Computed values

Q: What does transition-state theory on HSE06-D3(BJ)//r²SCAN+rVV10 give for H2O adsorbed on a full inhibitor layer of acetic acid (bound by AcOH + OH* → C2H3O2* + H2O; 4.5 per nm²) on hydroxylated monoclinic ZrO2(-111), with 4.5 bridging OH per nm² (1.33 nm² cell) (remark: r2SCAN+rVV10 missed its lab check on layers' densities and losses)?
A: The Arrhenius activation energy for molecular desorption (250 °C) is 1.02 eV, the log10 of the molecular desorption rate constant in s⁻¹ at 150 °C is 4.3, the log10 of the molecular desorption rate constant in s⁻¹ at 250 °C is 6.6, the log10 of the molecular desorption rate constant in s⁻¹ at 350 °C is 8.2 and the log10 of the molecular desorption rate constant in s⁻¹ at 450 °C is 9.3.

Q: What does transition-state theory on ωB97M-V//r²SCAN+rVV10 give for tricarbonyl(2,3-dimethylbutadiene)ruthenium adsorbed on a full inhibitor layer of trimethoxy(propyl)silane (bound by Si(nPr)(OMe)3 + H* → SiC5H13O2* + CH4O; 2.8 per nm²), less one molecule per cell, on non-crystalline SiO2 with 4.1 surface OH groups per square nanometer (1.45 nm² cell) (remark: not checked against measurements; one patch of a glass that a learned potential made; the slab has a lower form; with estimated vibrations)?
A: The Arrhenius activation energy for molecular desorption (250 °C) is 0.81 eV, the log10 of the molecular desorption rate constant in s⁻¹ at 150 °C is 8.7, the log10 of the molecular desorption rate constant in s⁻¹ at 250 °C is 10.6 and the log10 of the molecular desorption rate constant in s⁻¹ at 350 °C is 11.9.

Task: estimate the transition-state theory on r²SCAN+rVV10 result for octylphosphonic acid adsorbed on Cu (111), bare (1.48 nm² cell) (remark: crowded by its periodic images).
Answer: Arrhenius activation energy for molecular desorption (250 °C) 1.84 eV, lg(A/s⁻¹) for desorption of the undissociated molecule, T = 250 °C 20.1, log10 of the molecular desorption rate constant in s⁻¹ at 150 °C -1.8, log10 of the molecular desorption rate constant in s⁻¹ at 250 °C 2.4, log10 of the molecular desorption rate constant in s⁻¹ at 350 °C 5.3 and log10 of the molecular desorption rate constant in s⁻¹ at 450 °C 7.3

Task: estimate the transition-state theory on rev-vdW-DF2//r²SCAN+rVV10 result for (diethylamino)trimethylsilane adsorbed on Ru (0001), bare (1.01 nm² cell) (remark: this method missed its lab check on desorption).
Answer: Arrhenius activation energy for molecular desorption (250 °C) 0.97 eV, log10 of the molecular desorption rate constant in s⁻¹ at 150 °C 7.5, log10 of the molecular desorption rate constant in s⁻¹ at 250 °C 9.7, log10 of the molecular desorption rate constant in s⁻¹ at 350 °C 11.2 and log10 of the molecular desorption rate constant in s⁻¹ at 450 °C 12.2

Task: estimate the transition-state theory on r²SCAN+rVV10 result for MoO2Cl2 adsorbed on a full inhibitor layer of 2,2,6,6-tetramethyl-3,5-heptanedione (enol) (bound by Hthd + OH* → C11H19O2* + H2O; 1.8 per nm²), less one molecule per cell, on amorphous Al2O3 with 7.2 OH per nm² (1.11 nm² cell) (remark: not checked against measurements; one patch of a glass that a learned potential made; the slab has a lower form; with estimated vibrations).
Answer: Arrhenius activation energy for molecular desorption (400 °C) 1.65 eV, lg(A/s⁻¹) for desorption of the undissociated molecule, T = 400 °C 17.7, log10 of the molecular desorption rate constant in s⁻¹ at 250 °C 1.8, log10 of the molecular desorption rate constant in s⁻¹ at 400 °C 5.3 and log10 of the molecular desorption rate constant in s⁻¹ at 550 °C 7.6

Q: What does transition-state theory on rev-vdW-DF2//r²SCAN+rVV10 give for HfI4 adsorbed on a full inhibitor layer of acetic acid (bound by AcOH + OH* → C2H3O2* + H2O; 6.7 per nm²) on amorphous HfO2 with 6.7 OH per nm² (1.19 nm² cell) (remark: not checked against measurements; one patch of a glass that a learned potential made; with estimated vibrations)?
A: The Arrhenius activation energy for molecular desorption (250 °C) is 1.38 eV, the log10 of the molecular desorption rate constant in s⁻¹ at 150 °C is 2.8, the log10 of the molecular desorption rate constant in s⁻¹ at 250 °C is 5.9 and the log10 of the molecular desorption rate constant in s⁻¹ at 350 °C is 8.1.

Q: What does transition-state theory on rev-vdW-DF2//r²SCAN+rVV10 give for diethylzinc adsorbed on a full inhibitor layer of aniline (bound by aniline → C6H6N* + ½ H2; 2.6 per nm²) on Mo (110), bare (1.54 nm² cell) (remark: not checked against measurements; its electronic state is in doubt; with estimated vibrations)?
A: The Arrhenius activation energy for molecular desorption (250 °C) is 0.41 eV, the log10 of the molecular desorption rate constant in s⁻¹ at 150 °C is 12.0 and the log10 of the molecular desorption rate constant in s⁻¹ at 250 °C is 13.0.

Task: estimate the transition-state theory on r²SCAN+rVV10 result for tetrakis(dimethylamido)molybdenum adsorbed on Cu2O(100) with 5.6 bridging OH per nm² (a model of copper's native oxide) (1.43 nm² cell) (remark: not checked against measurements).
Answer: Arrhenius activation energy for molecular desorption (250 °C) 1.04 eV, lg(A/s⁻¹) for desorption of the undissociated molecule, T = 250 °C 18.1, log10 of the molecular desorption rate constant in s⁻¹ at 150 °C 5.8, log10 of the molecular desorption rate constant in s⁻¹ at 250 °C 8.1, log10 of the molecular desorption rate constant in s⁻¹ at 350 °C 9.7 and log10 of the molecular desorption rate constant in s⁻¹ at 450 °C 10.9

Task: estimate the transition-state theory on r²SCAN+rVV10 result for bis(ethylcyclopentadienyl)ruthenium adsorbed on a full inhibitor layer of benzoic acid (bound by PhCOOH + NH2* → C7H5O2* + NH3; 4.3 per nm²) on amorphous Si3N4 surface with 4.3 NH2 nm⁻² and 4.3 NH nm⁻² (1.16 nm² cell) (remark: not checked against measurements; one patch of a glass that a learned potential made; the slab has a lower form; with estimated vibrations).
Answer: Arrhenius activation energy for molecular desorption (250 °C) 0.59 eV, lg(A/s⁻¹) for desorption of the undissociated molecule, T = 250 °C 18.2, log10 of the molecular desorption rate constant in s⁻¹ at 150 °C 11.2 and log10 of the molecular desorption rate constant in s⁻¹ at 250 °C 12.6

Q: What does transition-state theory on optB88-vdW//r²SCAN+rVV10 give for MoCl5 adsorbed on a full inhibitor layer of pyridine (bound by pyridine → C5H4N* + ½ H2; 4.5 per nm²) on bare TiN(100) (1.78 nm² cell) (remark: not checked against measurements; each molecule is taken to wait as the bound ion; its electronic state is in doubt; the adsorbed precursor is ionized, so this holds only at about one per cell; with estimated vibrations)?
A: The Arrhenius activation energy for molecular desorption (400 °C) is 2.09 eV, the log10 of the molecular desorption rate constant in s⁻¹ at 250 °C is -3.3, the log10 of the molecular desorption rate constant in s⁻¹ at 400 °C is 1.2 and the log10 of the molecular desorption rate constant in s⁻¹ at 550 °C is 4.0.

Task: estimate the transition-state theory on HSE06-D3(BJ)//r²SCAN+rVV10 result for BCl3 adsorbed on buckled-dimer p(2×2) phase of the clean (100) face of germanium (1.28 nm² cell) (remark: not checked against measurements; the adsorbed molecule has a nearly broken bond).
Answer: Arrhenius activation energy for molecular desorption (250 °C) 0.98 eV, log10 of the molecular desorption rate constant in s⁻¹ at 150 °C 4.2, log10 of the molecular desorption rate constant in s⁻¹ at 250 °C 6.4, log10 of the molecular desorption rate constant in s⁻¹ at 350 °C 7.9 and log10 of the molecular desorption rate constant in s⁻¹ at 450 °C 9.0

Q: What does transition-state theory on HSE06-D3(BJ)//r²SCAN+rVV10 give for MoO2Cl2 adsorbed on a full inhibitor layer of bis(dimethylamino)dimethylsilane (bound by SiMe2(NMe2)2 + H* → SiC4H12N* + C2H7N; 2.0 per nm²) on non-crystalline TiO2 with 4.1 surface OH groups per square nanometer (1.46 nm² cell) (remark: not checked against measurements; one patch of a glass that a learned potential made; with estimated vibrations)?
A: The Arrhenius activation energy for molecular desorption (400 °C) is 1.27 eV, the log10 of the molecular desorption rate constant in s⁻¹ at 250 °C is 4.9, the log10 of the molecular desorption rate constant in s⁻¹ at 400 °C is 7.7 and the log10 of the molecular desorption rate constant in s⁻¹ at 550 °C is 9.4.